Simulation summary

tetragonal Al₂GeS in I4̄2d ((110) plane strained biaxially by -1.5%) was studied in HSE06 (remark: without LO-TO splitting), where its highest zone-center phonon equals 408 cm⁻¹. Within GW (G0W0 from r²SCAN), monoclinic Mg₃O₄V in P2/c is found to have a calculated band gap of 3.27 eV. monoclinic Br₃ClCs₂Hg in Cm was studied in PBEsol (remark: doubtful: it relaxed to a cell whose proportions differ from the given one's by over 8%), where its hole mass (harmonic mean over directions) equals 2.280 m_e. Within PBEsol, MgHgS2 in I41/amd is found to have a formation energy of -0.75 eV per atom. tetragonal LaSnZn in I4/mmm was studied in SevenNet-0 (machine-learned potential), where its formation energy equals -0.55 eV per atom. orthorhombic lanthanum nickel carbide in Amm2 was studied in r2SCAN (remark: without LO-TO splitting), where its highest zone-center phonon equals 1376 cm⁻¹. Within HSE06, orthorhombic Ag₃Cu₃Pt₂ in Fmmm is found to have a formation energy of -0.04 eV per atom. Pd2AgAu in P2/m was studied in SevenNet-l3i5 (machine-learned potential), where its highest zone-centre vibration of the computed cell equals 171.9 cm⁻¹ and its energy of mixing from PdAg and PdAu in the R-3m structure equals -20.25 meV/atom.